Task: estimate the r2SCAN+U result for the cesium thallium cobalt fluoride Cs2TlCoF6 (Immm, no. 71).
Answer: electrons per atom (filled shells, Co 3d) 6.6, band centre from the valence band top (filled shells, Co 3d) -5.16 eV, electrons per atom (filled shells, F 2p) 5.7 and band centre from the valence band top (filled shells, F 2p) -2.93 eV

Q: What does r2SCAN+U give for NiP2TeO8 (P-1)?
A: The electrons per atom (filled shells, Te 5p) is 1.8, the band centre from the valence band top (filled shells, Te 5p) is -5.52 eV, the electrons per atom (filled shells, O 2p) is 5.0 and the band centre from the valence band top (filled shells, O 2p) is -3.30 eV.

Q: What does r²SCAN give for the strontium hafnium zirconium oxide Sr4HfZr3O12 (P-1, no. 2)?
A: The electrons per atom (filled shells, Hf 5d) is 1.8, the band centre from the valence band top (filled shells, Hf 5d) is -2.57 eV, the electrons per atom (filled shells, Zr 4d) is 1.8, the band centre from the valence band top (filled shells, Zr 4d) is -2.58 eV, the electrons per atom (filled shells, O 2p) is 5.1 and the band centre from the valence band top (filled shells, O 2p) is -1.52 eV.

Task: estimate the r²SCAN result for LaScPd4 (Cmcm).
Answer: electrons per atom (filled shells, Pd 4d) 9.3 and band centre from the Fermi level (filled shells, Pd 4d) -3.33 eV

Task: estimate the r²SCAN result for BaY6Si3B6O24F2 (P3m1).
Answer: electrons per atom (filled shells, B 2p) 1.0, band centre from the valence band top (filled shells, B 2p) -5.04 eV, electrons per atom (filled shells, O 2p) 5.0, band centre from the valence band top (filled shells, O 2p) -2.46 eV, electrons per atom (filled shells, F 2p) 5.6 and band centre from the valence band top (filled shells, F 2p) -3.27 eV

Q: What does r²SCAN give for the lanthanum protactinium oxide La6PaO12 (R-3, no. 148)?
A: The electrons per atom (filled shells, Pa 5f) is 1.5, the band centre from the Fermi level (filled shells, Pa 5f) is -1.26 eV, the electrons per atom (filled shells, O 2p) is 4.7 and the band centre from the Fermi level (filled shells, O 2p) is -1.37 eV.

Q: What does r²SCAN give for the Ag-In-Ga compound Ag15In4Ga (P4/mmm, no. 123)?
A: The electrons per atom (filled shells, Ag 4d) is 9.8, the band centre from the Fermi level (filled shells, Ag 4d) is -5.11 eV, the electrons per atom (filled shells, In 5s) is 1.4, the band centre from the Fermi level (filled shells, In 5s) is -5.97 eV, the electrons per atom (filled shells, In 5p) is 2.5 and the band centre from the Fermi level (filled shells, In 5p) is -3.37 eV.

Q: What does r2SCAN+U give for the silver cobalt palladium fluoride Ag2CoPdF6 (P-1, no. 2)?
A: The electrons per atom (filled shells, Ag 4d) is 9.9, the band centre from the valence band top (filled shells, Ag 4d) is -1.32 eV, the electrons per atom (filled shells, Co 3d) is 7.1, the band centre from the valence band top (filled shells, Co 3d) is -2.50 eV, the electrons per atom (filled shells, Pd 4d) is 8.4 and the band centre from the valence band top (filled shells, Pd 4d) is -2.07 eV.

Task: estimate the r2SCAN+rVV10 result for the potassium selenide K2Se2 (P-62m, no. 189).
Answer: electrons per atom (filled shells, K 3p) 6.0, band centre from the valence band top (filled shells, K 3p) -13.60 eV, electrons per atom (filled shells, Se 4p) 4.8 and band centre from the valence band top (filled shells, Se 4p) -1.81 eV

Task: estimate the r²SCAN result for the calcium scandium rhodium arsenide Ca2ScRh4As3 (P-4m2, no. 115).
Answer: electrons per atom (filled shells, As 4p) 3.8 and band centre from the Fermi level (filled shells, As 4p) -4.27 eV

Task: estimate the r2SCAN+rVV10 result for C14H14Cl2CuN2 (P-1, no. 2).
Answer: electrons per atom (filled shells, N 2p) 3.5, band centre from the valence band top (filled shells, N 2p) -5.18 eV, electrons per atom (filled shells, H 1s) 0.7, band centre from the valence band top (filled shells, H 1s) -5.43 eV, electrons per atom (filled shells, Cu 3d) 9.3 and band centre from the valence band top (filled shells, Cu 3d) -2.26 eV

Q: What does r²SCAN give for the V-Ni-Ir compound VNiIr2 (R-3m, no. 166)?
A: The electrons per atom (filled shells, V 3d) is 3.9, the band centre from the Fermi level (filled shells, V 3d) is -2.68 eV, the electrons per atom (filled shells, Ni 3d) is 8.8, the band centre from the Fermi level (filled shells, Ni 3d) is -2.09 eV, the electrons per atom (filled shells, Ir 5d) is 7.9 and the band centre from the Fermi level (filled shells, Ir 5d) is -3.96 eV.

Q: What does r2SCAN+rVV10 give for the barium tin telluride BaSnTe3 (C2/m, no. 12)?
A: The electrons per atom (filled shells, Ba 5p) is 6.0, the band centre from the valence band top (filled shells, Ba 5p) is -13.24 eV, the electrons per atom (filled shells, Sn 5s) is 1.4, the band centre from the valence band top (filled shells, Sn 5s) is -7.79 eV, the electrons per atom (filled shells, Sn 5p) is 2.2 and the electrons per atom (filled shells, Te 5s) is 1.8.

Task: estimate the r²SCAN result for the calcium hafnium fluoride CaHfF6 (Fm-3m, no. 225).
Answer: electrons per atom (filled shells, Hf 5d) 1.4, band centre from the valence band top (filled shells, Hf 5d) -1.97 eV, electrons per atom (filled shells, F 2p) 5.6 and band centre from the valence band top (filled shells, F 2p) -1.04 eV

Q: What does r2SCAN+rVV10 give for AuGe2Se2 (C2/m)?
A: The electrons per atom (filled shells, Au 5d) is 9.6, the band centre from the Fermi level (filled shells, Au 5d) is -4.45 eV, the electrons per atom (filled shells, Ge 4s) is 1.6, the band centre from the Fermi level (filled shells, Ge 4s) is -8.17 eV, the electrons per atom (filled shells, Ge 4p) is 2.4 and the electrons per atom (filled shells, Se 4p) is 4.3.

Task: estimate the r²SCAN result for the Sr-Ir-Au-Ga compound Sr2IrAu3Ga4 (P-4m2, no. 115).
Answer: electrons per atom (filled shells, Ir 5d) 8.2, band centre from the Fermi level (filled shells, Ir 5d) -2.49 eV, electrons per atom (filled shells, Au 5d) 9.6, band centre from the Fermi level (filled shells, Au 5d) -5.25 eV, electrons per atom (filled shells, Ga 4s) 1.4 and band centre from the Fermi level (filled shells, Ga 4s) -6.49 eV

Task: estimate the r²SCAN result for the Fe-Co compound Fe2Co3 (R-3m, no. 166).
Answer: electrons per atom (filled shells, Fe 3d) 6.7, band centre from the Fermi level (filled shells, Fe 3d) -3.23 eV, electrons per atom (filled shells, Co 3d) 7.7 and band centre from the Fermi level (filled shells, Co 3d) -3.01 eV

Q: What does r²SCAN give for SrHgRuO5 (P63/m)?
A: The electrons per atom (filled shells, Hg 5d) is 9.7, the band centre from the valence band top (filled shells, Hg 5d) is -5.59 eV, the electrons per atom (filled shells, Ru 4d) is 5.4, the band centre from the valence band top (filled shells, Ru 4d) is -4.98 eV, the electrons per atom (filled shells, O 2p) is 4.9 and the band centre from the valence band top (filled shells, O 2p) is -3.02 eV.

Task: estimate the r2SCAN+rVV10 result for Sr3GeSe4 (Pmm2).
Answer: electrons per atom (filled shells, Ge 4s) 1.9, band centre from the valence band top (filled shells, Ge 4s) -6.46 eV, electrons per atom (filled shells, Ge 4p) 1.9, electrons per atom (filled shells, Se 4p) 5.2 and band centre from the valence band top (filled shells, Se 4p) -1.64 eV

Q: What does r²SCAN give for Sr2BiCmO6 (P2_1/c, no. 14)?
A: The electrons per atom (filled shells, Bi 6s) is 1.0, the band centre from the valence band top (filled shells, Bi 6s) is -9.32 eV, the electrons per atom (filled shells, Bi 6p) is 1.1, the band centre from the valence band top (filled shells, Bi 6p) is -4.72 eV, the electrons per atom (filled shells, Cm 6d) is 1.3 and the band centre from the valence band top (filled shells, Cm 6d) is -3.24 eV.

Q: What does r2SCAN+rVV10 give for the rubidium potassium thallium iodide Rb4KTl3I8 (R-3m, no. 166)?
A: The electrons per atom (filled shells, Rb 4p) is 6.0, the band centre from the valence band top (filled shells, Rb 4p) is -9.85 eV, the electrons per atom (filled shells, K 3p) is 6.0, the band centre from the valence band top (filled shells, K 3p) is -12.69 eV, the electrons per atom (filled shells, Tl 6s) is 2.0 and the band centre from the valence band top (filled shells, Tl 6s) is -3.58 eV.

Q: What does r²SCAN give for the Sr-Cu-Ga-Al compound SrCu2GaAl (P4/nmm, no. 129)?
A: The electrons per atom (filled shells, Cu 3d) is 9.7, the band centre from the Fermi level (filled shells, Cu 3d) is -3.29 eV, the electrons per atom (filled shells, Ga 4s) is 1.4, the band centre from the Fermi level (filled shells, Ga 4s) is -6.02 eV, the electrons per atom (filled shells, Ga 4p) is 2.5 and the band centre from the Fermi level (filled shells, Ga 4p) is -2.56 eV.

Q: What does r²SCAN give for MnIn12 (Im-3)?
A: The electrons per atom (filled shells, Mn 3d) is 5.5, the band centre from the Fermi level (filled shells, Mn 3d) is -3.40 eV, the electrons per atom (filled shells, In 5s) is 1.2, the band centre from the Fermi level (filled shells, In 5s) is -4.84 eV, the electrons per atom (filled shells, In 5p) is 1.8 and the band centre from the Fermi level (filled shells, In 5p) is -3.58 eV.

Task: estimate the r²SCAN result for the Mn-Rh-Ga compound MnRhGa2 (P4/mmm, no. 123).
Answer: electrons per atom (filled shells, Mn 3d) 5.8, band centre from the Fermi level (filled shells, Mn 3d) -2.40 eV, electrons per atom (filled shells, Rh 4d) 8.4, band centre from the Fermi level (filled shells, Rh 4d) -2.88 eV, electrons per atom (filled shells, Ga 4s) 1.1 and band centre from the Fermi level (filled shells, Ga 4s) -7.61 eV

Q: What does r2SCAN+U+rVV10 give for Rb2AgCuCl6 (I4/mmm)?
A: The electrons per atom (filled shells, Rb 4p) is 6.0, the band centre from the Fermi level (filled shells, Rb 4p) is -9.41 eV, the electrons per atom (filled shells, Ag 4d) is 9.5, the band centre from the Fermi level (filled shells, Ag 4d) is -3.55 eV, the electrons per atom (filled shells, Cu 3d) is 9.4 and the band centre from the Fermi level (filled shells, Cu 3d) is -3.53 eV.

Task: estimate the r²SCAN result for the La-Y-Mg compound La4Y3Mg (P4/mmm, no. 123).
Answer: electrons per atom (filled shells, La 5d) 2.5, band centre from the Fermi level (filled shells, La 5d) -1.03 eV, electrons per atom (filled shells, La 4f) 0.1, band centre from the Fermi level (filled shells, La 4f) -0.63 eV, electrons per atom (filled shells, Y 4d) 1.8 and band centre from the Fermi level (filled shells, Y 4d) -0.87 eV

Task: estimate the r²SCAN result for Ba2 O6 Sb1 Tl1 (Fm-3m, no. 225).
Answer: electrons per atom (filled shells, Tl 6s) 0.7, band centre from the valence band top (filled shells, Tl 6s) -5.99 eV, electrons per atom (filled shells, Tl 6p) 0.8, band centre from the valence band top (filled shells, Tl 6p) -3.49 eV, electrons per atom (filled shells, Ba 5p) 5.9 and band centre from the valence band top (filled shells, Ba 5p) -10.53 eV

Task: estimate the r2SCAN+U result for CaCoOsO6 (P312).
Answer: electrons per atom (filled shells, Co 3d) 7.1, band centre from the valence band top (filled shells, Co 3d) -2.98 eV, electrons per atom (filled shells, Os 5d) 4.8, band centre from the valence band top (filled shells, Os 5d) -6.10 eV, electrons per atom (filled shells, O 2p) 4.9 and band centre from the valence band top (filled shells, O 2p) -3.99 eV

Q: What does r²SCAN give for the titanium iron silicide TiFeSi2 (Immm, no. 71)?
A: The electrons per atom (filled shells, Ti 3d) is 3.1, the band centre from the Fermi level (filled shells, Ti 3d) is -2.30 eV, the electrons per atom (filled shells, Fe 3d) is 7.0, the band centre from the Fermi level (filled shells, Fe 3d) is -2.58 eV, the electrons per atom (filled shells, Si 3p) is 2.9 and the band centre from the Fermi level (filled shells, Si 3p) is -4.42 eV.

Q: What does r2SCAN+rVV10 give for the francium lithium manganese sulfide FrLiMnS2 (I-4m2, no. 119)?
A: The electrons per atom (filled shells, Mn 3d) is 5.4, the band centre from the valence band top (filled shells, Mn 3d) is -2.34 eV, the electrons per atom (filled shells, S 3p) is 5.2 and the band centre from the valence band top (filled shells, S 3p) is -2.33 eV.

Q: What does r²SCAN give for the lanthanum platinum antimonide LaPt2Sb2 (P4/nmm, no. 129)?
A: The electrons per atom (filled shells, La 5d) is 2.1, the band centre from the Fermi level (filled shells, La 5d) is -2.71 eV, the electrons per atom (filled shells, La 4f) is 0.2, the band centre from the Fermi level (filled shells, La 4f) is -1.84 eV, the electrons per atom (filled shells, Pt 5d) is 9.1 and the band centre from the Fermi level (filled shells, Pt 5d) is -3.78 eV.

Q: What does r²SCAN give for the La-In-Ga compound La6InGa (P4/mmm, no. 123)?
A: The electrons per atom (filled shells, La 5d) is 2.3, the band centre from the Fermi level (filled shells, La 5d) is -1.06 eV, the electrons per atom (filled shells, La 4f) is 0.1, the band centre from the Fermi level (filled shells, La 4f) is -0.76 eV, the electrons per atom (filled shells, In 5s) is 1.2 and the band centre from the Fermi level (filled shells, In 5s) is -5.17 eV.